First-principles data

We ran r2SCAN+rVV10 on TaSeS [R3m] and found that its main component V<sub>zz</sub> of the EFG tensor at S is -2.72 ×10²¹ V/m², its quadrupole asymmetry parameter for sulfur is 0.00, its S quadrupolar coupling constant C<sub>Q</sub> (absolute value) is 4.56 MHz and its max. NQR freq. (S) is 2.28 MHz.